YNi2Ge2 [I4/mmm] | r2SCAN (remark: not checked against measurements) | squared Drude plasma frequency (ħω_p)² along a 19.6 eV² | squared Drude plasma frequency (ħω_p)² along c 32.0 eV²
reaction cyclo[CCCHCHCHCH]* → CHCHCHCHCC* on Mo/N-terminated β-Mo2N(001) | optB88-vdW//rev-vdW-DF2 (remark: not checked against measurements) | reaction energy for separately adsorbed reactants and products 0.45 eV
the reaction AlBrI3* → AlBrI2* + I* on Al-terminated Al3Ti(110) | RPBE//rev-vdW-DF2 (remark: this method puts whole depositions too far uphill) | reaction energy for separately adsorbed reactants and products -0.82 eV
single Rh atom inserted into an amorphous SiCN:H network with 39 at.% H, charge +3, Fermi level at mid-gap, mean over cells' lowest sites | DD-PBE0 on r2SCAN geometries (remark: not checked against measurements; the glass is a bond-switching model) | solution energy relative to an isolated Rh atom 2.05 eV
Si(111), with one CH3 on each top Si atom, etch step (*Si)3Si(CH3) + H2O(g) + H2O(g) → (*Si)2Si(CH3)(OH) + *SiH + H2O(g) (H2O breaking the Si-Si back bond, with a second H2O as the proton's relay), 1.15 nm² cell | HSE06-D3(BJ)//r2SCAN+rVV10 with a CCSD(T) cluster correction (remark: r2SCAN+rVV10 missed its lab check on barriers; a higher saddle may lie on the way; the saddle covers only a later part of the step; the saddle covers only part of the step) | energy barrier for the back reaction from the adsorbed product complex 2.83 eV
amorphous Ga2O3, O atom (bonded to 3 Ga; 2.68 Å from the defect) at an O vacancy holding two H (charge 0; as two H on metals; the missing O was bonded to 4 Ga; nearest metals Ga at 1.8 Å, Ga at 2.1 Å, Ga at 2.2 Å, Ga at 2.3 Å and Ga at 3.2 Å) | HSE06 on r2SCAN geometries (remark: such values missed their lab check; a learned potential made the glass) | C_Q (e²qQ/h) of ¹⁷O 6.39 MHz
the gas-phase dissociative electron attachment e⁻ + BMe3(NCMe) → BMe2(NCMe)⁻ + CH3, NCMe: acetonitrile | r2SCAN-D4//ωB97X-D3(BJ) (remark: not checked against measurements) | thermochemical threshold Eth(0 K) 1.57 eV
reaction of adsorbed H2O with adsorbed Cl to form adsorbed HCl and adsorbed OH on the Si-terminated (111) facet of CoSi2 | harmonic transition-state theory on RPBE//rev-vdW-DF2 (remark: no saddle was found on the path) | log10(k_rev/s⁻¹) at 300 °C, per site at unit coverages 12.4
amorphous In-Ga-Zn oxide (In:Ga:Zn = 4:2:3), O atom (neighbours Ga at 1.92 Å (which has 3 O), Ga at 1.92 Å (4 O), Zn at 1.99 Å (4 O), In at 2.36 Å (6 O); 2.85 Å from the defect) at an O vacancy holding one H (charge -1; as H on metal; the missing O was bonded to 1 In, 1 Ga and 2 Zn; nearest metals Ga at 1.7 Å, Zn at 2.1 Å, In at 2.5 Å, Zn at 2.9 Å and Zn at 3.5 Å) | r2SCAN (remark: such values missed their lab check; a learned potential made the glass; it may ionize in a larger cell; metals trap two of the electrons, and in HSE06 such forms are almost never as stable as charge +1) | C_Q (e²qQ/h) of ¹⁷O 4.33 MHz | EFG asymmetry parameter η 0.74
gas-phase reaction Ga(NH2)2(NMe2) → Ga(NH2)2 + NMe2 | a collision-limit estimate on ωB97M(2)//PBE0-D3(BJ) (remark: not checked against measurements) | log10(k∞,max/s⁻¹) at 200 °C -16.3 | log10(k∞,max/s⁻¹) at 300 °C -10.1 | log10(k∞,max/s⁻¹) at 400 °C -5.8
He + Sn system (two neutral atoms in free space), lowest electronic state found, classical scattering by the repulsive part of the potential, by centre-of-mass energy | scalar-relativistic MP2 (remark: not checked against measurements) | MTCS at 100 eV 1.78 Å² | MTCS at 300 eV 0.875 Å² | MTCS at 1000 eV 0.357 Å² | MTCS at 3000 eV 0.132 Å²
W on Al's site in a stack of amorphous Al2O3 between W(110) electrodes with 6.2 more O per nm², 2.4 Å from the electrode's outer plane at interface 1, at a site bonded to 4 O, 8.8×10¹³ per cm² | PBEsol (remark: one site in one model; includes another atom's leaving its site; not checked against measurements) | formation energy at the electrode's Fermi level (against bcc W and fcc Al) 4.99 eV
amorphous Si3N4 slab terminated by NH2 (4.3 nm⁻²) and NH (4.3 nm⁻²), F atom (bonded to Si of the surface) of reacted hexafluorobutadiene (split into C4F5 (on N) and F (on Si)), coverage 0.86 per nm² | r2SCAN on r2SCAN+rVV10 geometries (remark: one small patch, and a learned potential made the glass; the surface is metastable, as it has a lower form; other products may be lower) | Q_Bader of F (ground state) -0.86 e | Bader charge of F with the core hole (hole charge included) -0.05 e | adsorbate's uptake of Bader electrons in response to core ionisation (overstates the charge transfer) 0.11
amorphous SiO2 surface bearing 4.1 OH groups per nm², reaction O-H* + Ru(EtCp)(dmpd) → O-Ru(EtCp)* + Hdmpd (Ru(EtCp)(dmpd) = (2,4-dimethylpentadienyl)(ethylcyclopentadienyl)ruthenium) at a full inhibitor layer of acetic acid (bound by AcOH + OH* → C2H3O2* + H2O; 3.4 per nm²), 1.45 nm² cell | optB88-vdW//r2SCAN+rVV10 (remark: not checked against measurements; one patch of a glass that a learned potential made; the slab has a lower form) | reaction energy to the adsorbed products, relative to the separated reactants 0.37 eV | ΔE_rxn (separated reactants → separated products) 1.22 eV
amorphous In-Ga-O with In:Ga = 1:2, In atom (bonded to 6 O; 3.86 Å from the defect) at interstitial H (charge -1; as H on metal; nearest metals Ga at 1.5 Å, Ga at 2.2 Å, Ga at 2.8 Å, Ga at 3.1 Å and Ga at 3.7 Å) | HSE06 on r2SCAN geometries (remark: such values missed their lab check, which had only other elements; a learned potential made the glass; usually not the lowest form at this charge; includes a lasting rearrangement of the glass) | ¹¹⁵In NMR quadrupolar coupling parameter C_Q 67 MHz
Al [Fm-3m], In on Al's site at the 1/2⟨110⟩ edge dislocation, Burgers vector 1/2⟨110⟩, line along ⟨112⟩, glide plane (111), one defect per 9.8 Å of line | PBEsol | nearest-neighbor distance of In at the dislocation core 2.82 Å | q_Löwdin(In) at the dislocation core -0.07 e | lowest-energy site to core center distance 1.6 Å | excess Voronoi volume of its most stable site in the clean dislocation core 7.5 %